## t-HfO₂
PET-OMat-S+D3(BJ) (machine-learned potential) results
energy difference ΔE with respect to the fluorite structure: -27.26 meV per atom

## anatase-type ZrO₂ (space group I4₁/amd)
SevenNet-0 (machine-learned potential) results
energy difference ΔE with respect to the fluorite structure: -48.03 meV per atom

## CoSi₂ (space group P6/mmm)
MACE-MPA-0 (machine-learned potential) results
energy difference ΔE with respect to the fluorite structure: 775.4 meV per atom

## cotunnite-type CaF₂
PBE results
remark: doubtful: it includes the strain energy of another functional's geometry
energy difference ΔE with respect to the fluorite structure: 52.77 meV per atom